First-principles data

With DFT-LDA, we obtain for ZnNi3S4 (P-43m) a formation enthalpy of -0.4 eV per atom.

Calculations on Y2Sb (P4/nmm) with r2SCAN meta-GGA yield a formation enthalpy of -1.0 eV per atom.

Calculations on V4CrTe4 (I4/m) with r2SCAN meta-GGA yield a formation enthalpy of -0.3 eV per atom.

With DFT (PBEsol), we obtain for Ag2AlGaSe4 (I-4) a formation enthalpy of -0.5 eV per atom.

Calculations on Cr3FeCo4 (P21/m) with PET-OMat-S (machine-learned potential) yield a formation enthalpy of 0.0 eV per atom.

Calculations on Ba5Cr2V3O14 (P1) with PBE+U yield a formation enthalpy of -2.8 eV per atom.

Calculations on FeSi-type RuGe with MS1 yield a formation enthalpy of -0.4 eV per atom.

With r2SCAN meta-GGA, we obtain for Cs2ScI5 (P4/mmm) a formation enthalpy of -1.8 eV per atom.

With PET-OMat-S (machine-learned potential), we obtain for Ta5Co4Mo (P4/mmm) a formation enthalpy of -0.1 eV per atom.

With r2SCAN meta-GGA, we obtain for Ba2MoO5 (I4mm) a formation enthalpy of -2.8 eV per atom.

Calculations on ZrMo2S8 (P-3m1) with r2SCAN+D3(BJ) yield a formation enthalpy of -0.7 eV per atom.

Calculations on Ga6In2N (Fm-3m) with PET-OMat-S (machine-learned potential) yield a formation enthalpy of 0.2 eV per atom.

With PET-OMat-S (machine-learned potential), we obtain for Ti3VRh4 (I4/mmm) a formation enthalpy of -0.6 eV per atom.

With DFT (PBEsol), we obtain for SrPdCl6 (R-3) a formation enthalpy of -1.2 eV per atom.

With HSE06+D3(BJ), we obtain for TaSn3S2Se6 (P3m1) (remark: doubtful: it includes the strain energy of another functional's geometry) a formation enthalpy of -0.6 eV per atom.

With PET-OMat-S (machine-learned potential), we obtain for WSbBi (I4/mmm) (remark: doubtful: it includes the strain energy of another functional's geometry) a formation enthalpy of 0.2 eV per atom.

With DFT (PBEsol), we obtain for PdCuBiSeS (Cmc21) a formation enthalpy of -0.3 eV per atom.

With DFT (PBEsol), we obtain for Zn2SeS (P-4m2) a formation enthalpy of -0.7 eV per atom.

With DFT (PBEsol), we obtain for SrB2PbS6 (R-3) a formation enthalpy of -0.6 eV per atom.

Calculations on Pb3HgSe2Te2 (R-3m) with DFT (PBEsol) yield a formation enthalpy of -0.3 eV per atom.

Calculations on MgSn3C4N8 (R-3m) with HSE06 hybrid DFT yield a formation enthalpy of 0.1 eV per atom.

Calculations on La2AgGa (Fm-3m) with PET-OMAD-S (machine-learned potential) yield a formation enthalpy of -0.5 eV per atom.

Calculations on BaCaAg2As2 (P-3m1) with PET-OMat-S (machine-learned potential) yield a formation enthalpy of -0.8 eV per atom.

With PET-MAD-S 1.6 (machine-learned potential), we obtain for CaLaLiSSe2 (Cmcm) a formation enthalpy of -2.1 eV per atom.

Calculations on NbMoWPt2Si6 (P1) (P1 order with 100% unlike pairs) with HSE06 hybrid DFT (remark: doubtful: it includes the strain energy of another functional's geometry) yield a formation enthalpy of -0.4 eV per atom.

With DFT-LDA, we obtain for NaAg3HfS4 (Imm2) (remark: doubtful: it includes the strain energy of another functional's geometry) a formation enthalpy of -0.7 eV per atom.

Calculations on Sn5STe4 (C2/m) with optPBE-vdW (remark: doubtful: it includes the strain energy of another functional's geometry) yield a formation enthalpy of -0.3 eV per atom.

Calculations on Mg3Y3PtAgAl (P-6) with WC (remark: doubtful: it includes the strain energy of another functional's geometry) yield a formation enthalpy of -0.5 eV per atom.

Calculations on Y5As (R-3m) with HSE06 hybrid DFT yield a formation enthalpy of -0.5 eV per atom.

With DFT (PBEsol), we obtain for MgCu7O8 (Cm) a formation enthalpy of -0.7 eV per atom.

With DFT (PBEsol), we obtain for HfZrGeO6 (P3m1) a formation enthalpy of -2.7 eV per atom.

Calculations on CaCo2Pb2 (I4/mmm) with MS0 yield a formation enthalpy of 0.1 eV per atom.